Computed values

SrF2(111), ligand transfer F* + Si(CH3)4 → CH3* + SiF(CH3)3, which hands CH3 to a top Sr atom (originally bonded to 7 F), 1.29 nm² cell by r2SCAN+rVV10 → C-Sr distance at the transition state (a bond that the reaction forms) 2.65 Å, Si-F distance at the transition state (a bond that the reaction forms) 1.69 Å, Si-C distance at the transition state (a bond that the reaction breaks) 3.15 Å, F-Sr distance at the transition state (a bond that the reaction breaks) 3.15 Å, lower bound on the transition state's imaginary frequency 61 cm-1